First-principles data

Crystal  Symmetry  System  Method  Remark  Result
Zn7Al  Fm-3m  -  HSE06  -  DOS within ~0.4 eV of EF 0.277 states/eV per atom
Ta₅Si₃  #69  Cu(Si) center (10-fold site), 1 in 12  GAM  -  DOS within ~0.4 eV of EF 0.306 states/eV per atom
PdCuZn₂  #123  In(Pd) center, 1 in 8  PBEsol  -  DOS within ~0.4 eV of EF 0.302 states/eV per atom
Nb₂CuSn  #123  neutral V(Cu) center, 32-atom cell  r²SCAN+SOC  -  DOS within ~0.4 eV of EF 0.503 states/eV per atom
Mg8Au3Bi2  Cmmm  -  r²SCAN+rVV10  -  DOS within ~0.4 eV of EF 0.249 states/eV per atom
A15 Cr3Rh  Pm-3n  Y substituting for Cr, 1 in 24  r²SCAN+rVV10  doubtful  DOS within ~0.4 eV of EF 0.913 states/eV per atom; spin polarization near the Fermi level 3.65 %; total magnetic moment per cell 4.638 μ_B; largest local spin magnetic moment μ_spin 2.944 μ_B
ZrTi₂NiSi₄  #6  neutral V(Zr) center, 32-atom cell  HSE06  -  DOS within ~0.4 eV of EF 0.410 states/eV per atom
La₃BiTe₂  #12  -  r2SCAN  -  DOS within ~0.4 eV of EF 0.593 states/eV per atom; shear modulus (VRH average) 28.10 GPa; Young's modulus (Voigt–Reuss–Hill average) 72.07 GPa; polycrystalline Poisson's ratio ν (Hill average) 0.282; vL (polycrystal) 3.655 km/s; polycrystalline transverse sound velocity 2.013 km/s
YAuGa₆  #123  neutral Cᵢ center, 32-atom cell  r²SCAN+SOC  -  DOS within ~0.4 eV of EF 0.312 states/eV per atom
Rh₂Te  #157  neutral Te(Rh) center (4-fold site), 27-atom cell  HSE06  doubtful: a label or description may not fit the structure that was computed  DOS within ~0.4 eV of EF 0.312 states/eV per atom
La₂Ir₂Cu  #12  neutral V(Cu) center, 30-atom cell  r2SCAN  -  DOS within ~0.4 eV of EF 0.572 states/eV per atom
ordered In₀.₅Al₀.₅As₀.₅Sb₀.₅  #59  -  PBEsol  -  DOS within ~0.4 eV of EF 0.394 states/eV per atom
YScPt₄Al₂  #187  neutral V(Pt) center (next to 3 Al, 4 Pt, 3 Sc and 1 Y), 32-atom cell  r2SCAN  -  DOS within ~0.4 eV of EF 0.498 states/eV per atom
SrSc2In3  P4/mmm  neutral Sc vacancy, 24-atom cell  r2SCAN  -  DOS within ~0.4 eV of EF 0.613 states/eV per atom
In₃GaNAs₃  #1  Pb(Ga) center, 1 in 4  HSE06  -  DOS within ~0.4 eV of EF 0.087 states/eV per atom
Y₄AsTe₃  #65  neutral Nᵢ center, 32-atom cell  LDA  -  DOS within ~0.4 eV of EF 0.402 states/eV per atom